Within r2SCAN, Y3CuSiSe7 (P63) is found to have a longitudinal piezoelectric e constant maximised over direction of 1.57 C/m², a maximum longitudinal piezoelectric strain coefficient of 48.7 pC/N, a largest piezoelectric shear constant d of 53.3 pC/N, an unsigned hydrostatic piezo coefficient dh of 13.0 pC/N, a max. longitudinal piezo voltage constant g of 199 mV m/N and a largest squared electromechanical coupling coefficient for thickness vibration of 19.3 %.

Within r²SCAN+rVV10 and r²SCAN, CaSb2S4 (C2, no. 5) is found to have a longitudinal piezoelectric e constant maximised over direction of 0.23 C/m², an unsigned hydrostatic piezo coefficient dh of 3.0 pC/N and a largest squared electromechanical coupling coefficient for thickness vibration of 0.5 %.

bismuth magnesium titanate (Bi2MgTiO6) (R3, no. 146) was studied in r2SCAN, where its longitudinal piezoelectric e constant maximised over direction equals 4.88 C/m², its maximum longitudinal piezoelectric strain coefficient equals 96.3 pC/N, its largest piezoelectric shear constant d equals 185 pC/N, its unsigned hydrostatic piezo coefficient dh equals 29.5 pC/N, its max. longitudinal piezo voltage constant g equals 112 mV m/N and its largest squared electromechanical coupling coefficient for thickness vibration equals 36.6 %.

Within r2SCAN, rhombohedral cesium lead trifluoride is found to have a longitudinal piezoelectric e constant maximised over direction of 0.90 C/m², an unsigned hydrostatic piezo coefficient dh of 9.3 pC/N, a max. longitudinal piezo voltage constant g of 331 mV m/N, a largest squared electromechanical coupling coefficient for thickness vibration of 12.8 %, a max. thickness-shear k² of 29.6 % and a maximum e31,f of 1.07 C/m².

Tl2HgGeTe4 (I-42m) was studied in r²SCAN+rVV10 and r²SCAN, where its longitudinal piezoelectric e constant maximised over direction equals 0.46 C/m², its maximum longitudinal piezoelectric strain coefficient equals 17.3 pC/N, its largest piezoelectric shear constant d equals 30.6 pC/N, its unsigned hydrostatic piezo coefficient dh equals 0.0 pC/N, its max. longitudinal piezo voltage constant g equals 62.6 mV m/N and its largest squared electromechanical coupling coefficient for thickness vibration equals 1.8 %.

Within r2SCAN, Li3NbO4 (Pmn21) is found to have a longitudinal piezoelectric e constant maximised over direction of 1.30 C/m², a maximum longitudinal piezoelectric strain coefficient of 43.0 pC/N, a largest piezoelectric shear constant d of 45.1 pC/N, an unsigned hydrostatic piezo coefficient dh of 14.0 pC/N, a max. longitudinal piezo voltage constant g of 331 mV m/N and a largest squared electromechanical coupling coefficient for thickness vibration of 28.4 %.

wittichenite (BiCu3S3) was studied in r2SCAN, where its longitudinal piezoelectric e constant maximised over direction equals 0.21 C/m², its maximum longitudinal piezoelectric strain coefficient equals 6.2 pC/N, its largest piezoelectric shear constant d equals 17.6 pC/N, its unsigned hydrostatic piezo coefficient dh equals 0.0 pC/N, its max. longitudinal piezo voltage constant g equals 49.1 mV m/N and its largest squared electromechanical coupling coefficient for thickness vibration equals 0.5 %.

Within r2SCAN, Lu15YO24 (C2) is found to have a longitudinal piezoelectric e constant maximised over direction of 0.03 C/m², a maximum longitudinal piezoelectric strain coefficient of 0.1 pC/N, a largest piezoelectric shear constant d of 0.3 pC/N, an unsigned hydrostatic piezo coefficient dh of 0.1 pC/N, a max. longitudinal piezo voltage constant g of 1.3 mV m/N and a largest squared electromechanical coupling coefficient for thickness vibration of 0.0 %.

Within r2SCAN, Sr6(BP4O16)(PO4) (I-4c2, no. 120) is found to have a longitudinal piezoelectric e constant maximised over direction of 0.40 C/m², a maximum longitudinal piezoelectric strain coefficient of 5.3 pC/N, a largest piezoelectric shear constant d of 14.6 pC/N, an unsigned hydrostatic piezo coefficient dh of 0.0 pC/N, a max. longitudinal piezo voltage constant g of 54.8 mV m/N and a maximum e31,f of 0.63 C/m².

Within r2SCAN, Ga5P3Te2S (Pmm2, no. 25) is found to have a longitudinal piezoelectric e constant maximised over direction of 0.25 C/m², a maximum longitudinal piezoelectric strain coefficient of 2.3 pC/N, a largest piezoelectric shear constant d of 5.0 pC/N, an unsigned hydrostatic piezo coefficient dh of 1.8 pC/N, a max. longitudinal piezo voltage constant g of 21.3 mV m/N and a largest squared electromechanical coupling coefficient for thickness vibration of 0.5 %.

Within r2SCAN, LiZnN (F-43m) is found to have a longitudinal piezoelectric e constant maximised over direction of 0.36 C/m², a maximum longitudinal piezoelectric strain coefficient of 2.3 pC/N, a largest piezoelectric shear constant d of 4.0 pC/N, an unsigned hydrostatic piezo coefficient dh of 0.0 pC/N, a max. longitudinal piezo voltage constant g of 17.7 mV m/N and a largest squared electromechanical coupling coefficient for thickness vibration of 0.4 %.

Within r²SCAN+rVV10 and r²SCAN, Sr2ZnSbP (Cmc21, no. 36) is found to have a longitudinal piezoelectric e constant maximised over direction of 0.21 C/m², a maximum longitudinal piezoelectric strain coefficient of 3.8 pC/N, a largest piezoelectric shear constant d of 6.5 pC/N, an unsigned hydrostatic piezo coefficient dh of 1.2 pC/N, a max. longitudinal piezo voltage constant g of 28.2 mV m/N and a largest squared electromechanical coupling coefficient for thickness vibration of 0.5 %.

AgCuSc2O4 (P-6m2, no. 187) was studied in r2SCAN, where its longitudinal piezoelectric e constant maximised over direction equals 0.03 C/m², its maximum longitudinal piezoelectric strain coefficient equals 0.2 pC/N, its largest piezoelectric shear constant d equals 0.3 pC/N, its unsigned hydrostatic piezo coefficient dh equals 0.0 pC/N, its max. longitudinal piezo voltage constant g equals 1.4 mV m/N and its largest squared electromechanical coupling coefficient for thickness vibration equals 0.0 %.

Within r2SCAN, BaSrBiSbO6 (R3, no. 146) is found to have a longitudinal piezoelectric e constant maximised over direction of 1.55 C/m² and an unsigned hydrostatic piezo coefficient dh of 5.8 pC/N.

Within r²SCAN and HSE06, GdNiBi (F-43m) is found to have a longitudinal piezoelectric e constant maximised over direction of 0.22 C/m², a maximum longitudinal piezoelectric strain coefficient of 2.6 pC/N, a largest piezoelectric shear constant d of 4.6 pC/N, an unsigned hydrostatic piezo coefficient dh of 0.0 pC/N, a max. longitudinal piezo voltage constant g of 14.2 mV m/N and a largest squared electromechanical coupling coefficient for thickness vibration of 0.2 %.

gallium sesquisulfide (Ga2S3) (Cm, no. 8) was studied in r²SCAN+rVV10 and r²SCAN, where its longitudinal piezoelectric e constant maximised over direction equals 0.36 C/m², its maximum longitudinal piezoelectric strain coefficient equals 7.5 pC/N, its largest piezoelectric shear constant d equals 14.8 pC/N, its unsigned hydrostatic piezo coefficient dh equals 2.9 pC/N, its max. longitudinal piezo voltage constant g equals 113 mV m/N and its largest squared electromechanical coupling coefficient for thickness vibration equals 3.2 %.

Within r2SCAN, ordered Mg0.5Hg0.25Zn0.25S (I-42m, no. 121) is found to have a longitudinal piezoelectric e constant maximised over direction of 0.36 C/m², a maximum longitudinal piezoelectric strain coefficient of 5.6 pC/N, a largest piezoelectric shear constant d of 10.1 pC/N, an unsigned hydrostatic piezo coefficient dh of 0.0 pC/N, a max. longitudinal piezo voltage constant g of 65.8 mV m/N and a largest squared electromechanical coupling coefficient for thickness vibration of 1.5 %.

Zr2RuPdSb2 (I-42d, no. 122) was studied in r2SCAN, where its longitudinal piezoelectric e constant maximised over direction equals 0.45 C/m², its maximum longitudinal piezoelectric strain coefficient equals 3.4 pC/N, its largest piezoelectric shear constant d equals 7.3 pC/N, its unsigned hydrostatic piezo coefficient dh equals 0.0 pC/N, its max. longitudinal piezo voltage constant g equals 15.7 mV m/N and its largest squared electromechanical coupling coefficient for thickness vibration equals 0.4 %.

Sr2Sn3O8 (P63mc, no. 186) was studied in r2SCAN, where its longitudinal piezoelectric e constant maximised over direction equals 0.28 C/m², its maximum longitudinal piezoelectric strain coefficient equals 5.5 pC/N, its largest piezoelectric shear constant d equals 13.7 pC/N, its unsigned hydrostatic piezo coefficient dh equals 0.5 pC/N, its max. longitudinal piezo voltage constant g equals 67.3 mV m/N and its largest squared electromechanical coupling coefficient for thickness vibration equals 0.7 %.

Within r²SCAN+rVV10 and r²SCAN, Ba5OS4 (I4, no. 79) is found to have a longitudinal piezoelectric e constant maximised over direction of 0.50 C/m², a maximum longitudinal piezoelectric strain coefficient of 6.0 pC/N, a largest piezoelectric shear constant d of 5.5 pC/N, an unsigned hydrostatic piezo coefficient dh of 3.3 pC/N, a max. longitudinal piezo voltage constant g of 52.4 mV m/N and a largest squared electromechanical coupling coefficient for thickness vibration of 2.4 %.

Zn2PN3 (Cmc21) was studied in r2SCAN, where its longitudinal piezoelectric e constant maximised over direction equals 0.96 C/m², its maximum longitudinal piezoelectric strain coefficient equals 3.4 pC/N, its largest piezoelectric shear constant d equals 4.3 pC/N, its unsigned hydrostatic piezo coefficient dh equals 0.7 pC/N, its max. longitudinal piezo voltage constant g equals 32.1 mV m/N and its largest squared electromechanical coupling coefficient for thickness vibration equals 2.4 %.

Within r2SCAN, SrCaLaSbO6 (Pc, no. 7) is found to have a longitudinal piezoelectric e constant maximised over direction of 0.39 C/m², a maximum longitudinal piezoelectric strain coefficient of 3.2 pC/N, a largest piezoelectric shear constant d of 5.3 pC/N, an unsigned hydrostatic piezo coefficient dh of 1.1 pC/N, a max. longitudinal piezo voltage constant g of 20.4 mV m/N and a largest squared electromechanical coupling coefficient for thickness vibration of 0.5 %.

Sc2Zr5O13 (R3, no. 146) was studied in r2SCAN, where its longitudinal piezoelectric e constant maximised over direction equals 0.73 C/m², its maximum longitudinal piezoelectric strain coefficient equals 2.9 pC/N, its largest piezoelectric shear constant d equals 2.7 pC/N, its unsigned hydrostatic piezo coefficient dh equals 1.8 pC/N, its max. longitudinal piezo voltage constant g equals 9.4 mV m/N and its largest squared electromechanical coupling coefficient for thickness vibration equals 0.6 %.

Within r²SCAN+rVV10 and r²SCAN, dilithium tartrate (C4H4Li2O6) (C2221, no. 20) is found to have a longitudinal piezoelectric e constant maximised over direction of 0.00 C/m², a maximum longitudinal piezoelectric strain coefficient of 1.1 pC/N, a largest piezoelectric shear constant d of 10.7 pC/N, an unsigned hydrostatic piezo coefficient dh of 0.0 pC/N, a max. longitudinal piezo voltage constant g of 30.9 mV m/N and a largest squared electromechanical coupling coefficient for thickness vibration of 0.0 %.

GeV4S8 (F-43m, no. 216) was studied in r²SCAN+U and PBEsol+U, where its longitudinal piezoelectric e constant maximised over direction equals 0.20 C/m², its maximum longitudinal piezoelectric strain coefficient equals 2.2 pC/N, its largest piezoelectric shear constant d equals 4.4 pC/N, its unsigned hydrostatic piezo coefficient dh equals 0.1 pC/N, its max. longitudinal piezo voltage constant g equals 17.8 mV m/N and its largest squared electromechanical coupling coefficient for thickness vibration equals 0.3 %.

ZnBe3Se4 (P-43m) was studied in r2SCAN, where its longitudinal piezoelectric e constant maximised over direction equals 0.21 C/m², its maximum longitudinal piezoelectric strain coefficient equals 1.7 pC/N, its largest piezoelectric shear constant d equals 3.0 pC/N, its unsigned hydrostatic piezo coefficient dh equals 0.0 pC/N, its max. longitudinal piezo voltage constant g equals 24.0 mV m/N and its largest squared electromechanical coupling coefficient for thickness vibration equals 0.4 %.

BaPt2S3 (P41212, no. 92) was studied in r2SCAN, where its longitudinal piezoelectric e constant maximised over direction equals 0.00 C/m², its maximum longitudinal piezoelectric strain coefficient equals 0.0 pC/N, its largest piezoelectric shear constant d equals 0.1 pC/N, its unsigned hydrostatic piezo coefficient dh equals 0.0 pC/N, its max. longitudinal piezo voltage constant g equals 0.0 mV m/N and its largest squared electromechanical coupling coefficient for thickness vibration equals 0.0 %.

Within r2SCAN, La3Bi5O12 (I-43m, no. 217) is found to have a longitudinal piezoelectric e constant maximised over direction of 0.04 C/m², a maximum longitudinal piezoelectric strain coefficient of 0.6 pC/N, a largest piezoelectric shear constant d of 1.1 pC/N, an unsigned hydrostatic piezo coefficient dh of 0.0 pC/N, a max. longitudinal piezo voltage constant g of 3.8 mV m/N and a largest squared electromechanical coupling coefficient for thickness vibration of 0.0 %.

Within r2SCAN, CeHf3O8 (P1, no. 1) is found to have a longitudinal piezoelectric e constant maximised over direction of 2.05 C/m², a maximum longitudinal piezoelectric strain coefficient of 8.4 pC/N, a largest piezoelectric shear constant d of 15.7 pC/N, an unsigned hydrostatic piezo coefficient dh of 7.9 pC/N, a max. longitudinal piezo voltage constant g of 33.7 mV m/N and a largest squared electromechanical coupling coefficient for thickness vibration of 4.6 %.

Within r²SCAN+rVV10 and r²SCAN, indium(II) sulfide (InS) (R3m, no. 160) is found to have a longitudinal piezoelectric e constant maximised over direction of 0.04 C/m², a maximum longitudinal piezoelectric strain coefficient of 1.6 pC/N, a largest piezoelectric shear constant d of 3.9 pC/N, an unsigned hydrostatic piezo coefficient dh of 0.2 pC/N, a max. longitudinal piezo voltage constant g of 20.3 mV m/N and a largest squared electromechanical coupling coefficient for thickness vibration of 0.0 %.

Within r2SCAN, Li3VO4·6H2O (R3) is found to have a longitudinal piezoelectric e constant maximised over direction of 0.08 C/m², a maximum longitudinal piezoelectric strain coefficient of 2.1 pC/N, a largest piezoelectric shear constant d of 3.4 pC/N, an unsigned hydrostatic piezo coefficient dh of 1.1 pC/N, a max. longitudinal piezo voltage constant g of 39.4 mV m/N and a largest squared electromechanical coupling coefficient for thickness vibration of 0.2 %.

Within r2SCAN, Al9Si2O16(BO3) (Cm, no. 8) is found to have a longitudinal piezoelectric e constant maximised over direction of 0.82 C/m², a maximum longitudinal piezoelectric strain coefficient of 4.9 pC/N, a largest piezoelectric shear constant d of 5.5 pC/N, an unsigned hydrostatic piezo coefficient dh of 2.2 pC/N, a max. longitudinal piezo voltage constant g of 72.0 mV m/N and a largest squared electromechanical coupling coefficient for thickness vibration of 4.3 %.